- pristine W(110), tetrakis(dimethylamido)hafnium adsorbed on a full inhibitor layer of dichlorodimethylsilane (bound by SiMe2Cl2 → SiC2H6* + 2 Cl*; 2.0 per nm²), less one molecule per cell,, surface cell area 1.48 nm², p = 10 Pa: transition-state theory on optB88-vdW//r²SCAN+rVV10 (remark: not checked against measurements; with estimated vibrations) log10 of the equilibrium fractional coverage by the intact molecule, ignoring reactions (250 °C) -5.3
- pristine Ru(0001), reaction C2H5S* + H2O → C2H6S + OH* at a full inhibitor layer of diethyl sulfide (bound by Et2S → C2H5S* + C2H5*; 2.5 per nm²), 1.57 nm² supercell: r²SCAN+rVV10 (remark: the reference surface relaxed to a lower form) H-S distance at the transition state (a bond that the reaction forms) 1.39 Å, O-H distance at the transition state (a bond that the reaction breaks) 1.81 Å, S-Ru distance at the transition state (a bond that the reaction breaks, shortest of 3) 2.30 Å, S-Ru distance at the transition state (a bond that the reaction breaks, longest of 3) 2.97 Å, lower bound on the transition state's imaginary frequency 107 cm-1, zero-point correction to the transition-state energy (relative to the separated reactants) 0.02 eV
- pristine Cu(111), reaction Hf(NMe2)4 → C8H23HfN4* + H* (by C-H scission; Hf(NMe2)4 = tetrakis(dimethylamido)hafnium) at a full inhibitor layer of 1,3-diisopropylimidazol-2-ylidene (bound by IiPr → IiPr*; 1.3 per nm²), less one molecule per cell,, surface cell area 1.48 nm², p = 10 Pa: transition-state theory on r²SCAN+rVV10 (remark: not checked against measurements; an unconfirmed saddle; no path to this product was searched; with estimated vibrations) log10 of the reverse rate constant in s⁻¹ (250 °C) 7.2
- Si(100)-(2×1), with one OH and one H on each dimer, and every OH on the same side of the row, tricarbonyl(2,3-dimethylbutadiene)ruthenium adsorbed, 1.18 nm² cell: ωB97M-V//r²SCAN+rVV10 (remark: not checked against measurements) molecular adsorption energy (negative if bound) -0.73 eV
- clean (100)-oriented TiN surface, reaction C2H5S* + H2 → EtSH + H* at a full inhibitor layer of ethanethiol (bound by EtSH → C2H5S* + ½ H2; 5.0 per nm²), 1.78 nm² supercell: optB88-vdW//r²SCAN+rVV10 (remark: r2SCAN+rVV10 missed its lab check on layers' densities and losses) reaction energy (from the separated reactants to the separated products) 1.71 eV
- 2×1-reconstructed Ge(100) with both atoms of each dimer terminated by one H apiece, Si2H6 adsorbed, 1.28 nm² supercell: transition-state theory on rev-vdW-DF2//r²SCAN+rVV10 (remark: not checked against measurements) log10 of the rate constant of molecular desorption in s⁻¹ (150 °C) 12.7
- AlN(0001), with NH2 on three in four of the top Al atoms and NH3 on the rest, carrying the product of Mo(C6H6)2 → Mo(C6H6)* + C6H6, reaction Mo(C6H6)* + H2 → Mo(H2)* + C6H6 (with the co-reactant's H-H bond parted), 1.00 nm² supercell: HSE06-D3(BJ)//r²SCAN+rVV10 (remark: not checked against measurements; its electronic state is in doubt; the polar slab has an unscreened field; the precursor's own reaction is doubtful) reaction energy (from the separated reactants to the separated products) 1.43 eV
- a-HfO$_{2}$ (6.7 OH nm⁻²) bearing O-Ru(cymene)(chd·H)* from O-H* + Ru(cymene)(chd) → O-Ru(cymene)(chd·H)*, reaction Ru(cymene)(chd·H)* + H2 → RuH(cymene)* + chd·H2, surface cell area 1.19 nm², p = 10 Pa: transition-state theory on optB88-vdW//r²SCAN+rVV10 (remark: not checked against measurements; a lower path may exist; an unconfirmed saddle; one patch of a glass that a learned potential made; with estimated vibrations) log10 of the net rate per site in s⁻¹, ignoring competing reactions (150 °C) -11.8, log10 of the net rate per site in s⁻¹, ignoring competing reactions (250 °C) -8.4, log10 of the net rate per site in s⁻¹, ignoring competing reactions (350 °C) -6.5, log10 of the net rate per site in s⁻¹, ignoring competing reactions (450 °C) -5.2
- dried amorphous SiO2, with strained, exposed Si and 1.4 free OH per nm², reaction [C6H5N]H* + Ru(EtCp)2 → [C6H5N]Ru(EtCp)* + EtCpH (Ru(EtCp)2 = bis(ethylcyclopentadienyl)ruthenium) at a full inhibitor layer of aniline (bound by aniline → C6H6N* + H*; 1.4 per nm²), 1.45 nm² cell, gas at 10 Pa: transition-state theory on ωB97M-V//r²SCAN+rVV10 (remark: not checked against measurements; one patch of a glass that a learned potential made; the slab has a lower form; with estimated vibrations) Arrhenius activation energy of the reaction from the adsorbed state (250 °C) 3.27 eV, log10 of the rate constant of the reaction from the adsorbed state in s⁻¹ (250 °C) -20.4, log10 of the reverse rate constant in s⁻¹ (250 °C) 2.8, Arrhenius activation energy of desorption of the gaseous product (250 °C) 0.82 eV, log10 of the rate constant of desorption of the gaseous product in s⁻¹ (250 °C) 12.6, log10 of the reaction probability per collision (250 °C) -29.3
- disordered RuO$_{2}$ layer on Ru(0001), with 3.8 OH per nm² (a model of ruthenium's native oxide), reaction O-H* + HfCp(OMe)3 → O-Hf(C5H5)(OMe)2* + MeOH (HfCp(OMe)3 = (cyclopentadienyl)trimethoxohafnium), 1.57 nm² supercell: optB88-vdW//r²SCAN+rVV10 (remark: not checked against measurements; a structure isn't fully relaxed; its electronic state is in doubt; one patch of a glass that a learned potential made; the path is probably at a poor site) reaction energy (from the separated reactants to the adsorbed products) -1.77 eV, desorption energy of the gaseous product 1.06 eV
- a-Ta$_{2}$O$_{5}$ slab with 4.7 surface OH per nm², reaction O-H* + MoCp2H2 → O-MoH2(C5H5)* + CpH (MoCp2H2 = bis(cyclopentadienyl)dihydridomolybdenum), 1.27 nm² supercell: optB88-vdW//r²SCAN+rVV10 (remark: r2SCAN+rVV10 missed its lab check on barriers; one patch of a glass that a learned potential made; the slab has a lower form) activation barrier (from the adsorbed state) 2.10 eV, transition-state energy (relative to the separated reactants) 0.64 eV
- a-WO$_{3}$ with 4.1 OH/nm² (W native oxide model), reaction Ru(chd)(CO)3 → C9H7O3Ru* + H* (by C-H scission; Ru(chd)(CO)3 = tricarbonyl(1,3-cyclohexadiene)ruthenium), 1.46 nm² supercell: r²SCAN+rVV10 (remark: an unconfirmed saddle; one patch of a glass that a learned potential made) lower bound on the transition state's imaginary frequency 1242 cm-1
- amorphous MoO3 with 4.1 OH per nm² (a model of molybdenum's native oxide), reaction Hf(NMe2)4 → Hf(NMe2)3* + NMe2* (Hf(NMe2)4 = tetrakis(dimethylamido)hafnium) at a full inhibitor layer of pyridine (bound by pyridine → C5H4N* + H*; 2.0 per nm²), 1.46 nm² cell: HSE06-D3(BJ)//r²SCAN+rVV10 (remark: not checked against measurements; a structure isn't fully relaxed; a surface atom is drawn up, over an unknown barrier; its electronic state is in doubt; one patch of a glass that a learned potential made) reaction energy (from the separated reactants to the adsorbed products) -1.21 eV
- pristine Rh(111), reaction MoO2Cl2 → MoO2Cl* + Cl* at a full inhibitor layer of aniline (bound by aniline → C6H6N* + ½ H2; 3.0 per nm²), less one molecule per cell,, surface cell area 0.99 nm², p = 10 Pa: transition-state theory on rev-vdW-DF2//r²SCAN+rVV10 (remark: not checked against measurements; its electronic state is in doubt; r2SCAN+rVV10's magnetism here may be an artefact; with estimated vibrations) Arrhenius activation energy of the reaction from the adsorbed state (400 °C) 1.03 eV, log10 of the rate constant of the reaction from the adsorbed state in s⁻¹ (400 °C) 5.5, log10 of the reverse rate constant in s⁻¹ (400 °C) 12.2, log10 of the forward rate per site in s⁻¹, ignoring the reverse reaction (400 °C) 4.1
- hydroxylated wz-ZnO(0001) slab with a bridging OH surface density of 5.6 nm⁻², reaction O-H* + RuCp2 → O-Ru(C5H5)* + CpH (RuCp2 = bis(cyclopentadienyl)ruthenium), surface cell area 1.08 nm², p = 10 Pa: transition-state theory on HSE06-D3(BJ)//r²SCAN+rVV10 (remark: r2SCAN+rVV10 missed its lab check on sticking probabilities; the polar slab has an unscreened field) log10 of the net rate per site in s⁻¹, ignoring competing reactions (150 °C) -14.5, log10 of the net rate per site in s⁻¹, ignoring competing reactions (250 °C) -11.8, log10 of the net rate per site in s⁻¹, ignoring competing reactions (350 °C) -10.0, log10 of the net rate per site in s⁻¹, ignoring competing reactions (450 °C) -8.7
- pristine C54-TiSi$_{2}$(001), MoCl5 adsorbed on a full inhibitor layer of 3-hexyne (bound by hexyne → C6H9* + H*; 2.6 per nm²), less one molecule per cell,, 1.57 nm² supercell: transition-state theory on r²SCAN+rVV10 (remark: not checked against measurements; the slab has a lower form; with estimated vibrations) Arrhenius activation energy of molecular desorption (400 °C) 6.00 eV, log10 of the prefactor of molecular desorption in s⁻¹ (400 °C) 19.4, log10 of the rate constant of molecular desorption in s⁻¹ (250 °C) -38.5, log10 of the rate constant of molecular desorption in s⁻¹ (400 °C) -25.6, log10 of the rate constant of molecular desorption in s⁻¹ (550 °C) -17.4
- a-Al$_{2}$O$_{3}$ slab with 7.2 surface OH per nm², (cyclopentadienyl)indium adsorbed on a full inhibitor layer of aniline (bound by aniline + OH* → C6H6N* + H2O; 4.5 per nm²), less one molecule per cell,, 1.11 nm² supercell: r²SCAN+rVV10 (remark: not checked against measurements; one patch of a glass that a learned potential made; the slab has a lower form) molecular adsorption energy (negative if bound) -0.45 eV